| crystal | space group | case | functional | remark | result |
|---|---|---|---|---|---|
| W23OsN48 | #21 | - | r2SCANh | the magnetic order is undecided | net moment 0.02 μB/atom |
| TaCu3Te2Se2 | #216 | (100)-oriented surface | r2SCAN+rVV10 | - | surface energy 0.59 J/m2 |
| TiCaLi2O4 | #121 | - | r2SCAN+U | - | volume 11.1 Å³/atom |
| CaTaN2 | Pnma | - | DFT (r2SCAN) | - | shear modulus 107 GPa; Young's modulus 268 GPa |
| WCu3AsSe3 | #160 | - | DFT (r2SCAN) | - | shear modulus 26 GPa; Young's modulus 65 GPa |
| ThHfO4 | I41/a | - | r2SCAN+rVV10 | - | energy of formation -3.98 eV/atom |
| Cu4Ac3Si4 | #71 | (114)-oriented surface | DFT (r2SCAN) | - | work function 3.32 eV |
| Al5Ga2Te10 | #146 | - | r2SCAN+rVV10 | - | energy of formation -0.48 eV/atom |
| Al2Si6C7O | #26 | - | DFT (r2SCAN) | - | shear modulus 165 GPa; Young's modulus 393 GPa |
| Pd8Ba8O23 | #2 | - | r2SCAN+U | - | shear modulus 35 GPa; Young's modulus 91 GPa |
| AlMgLuSiO6 | #7 | - | DFT (r2SCAN) | - | shear modulus 140 GPa; Young's modulus 350 GPa |
| TaTi2ScN4 | #139 | (100)-oriented surface, slab: large | RPBE | - | adsorption energy of H by RPBE -0.30 eV |
| In2Se3 | R3m | interstitial H | a hydrogen-like model (on r2SCAN+rVV10's band mass) | a hydrogen-like estimate | defect's donor level, below the conduction-band bottom 0.01 eV; defect's deepest level, from the nearer band edge 0.01 eV |
| AgCs2SbTe4 | #70 | - | DFT (r2SCAN) | - | theoretical least direct gap 0.40 eV |
| RbSi11P3 | #10 | - | r2SCAN+rVV10 | - | mean surface energy of the equilibrium shape 0.71 J/m²; share of the equilibrium shape on its main form of face 60 %; flatness of the equilibrium shape 2.77; elongation of the equilibrium shape 1.11; sphericity of the equilibrium shape 0.74; formation energy of a 5 nm particle 0.016 eV per atom |
| Ti5Ga2N3 | #166 | - | DFT (r2SCAN) | - | net moment 0.00 μB/atom |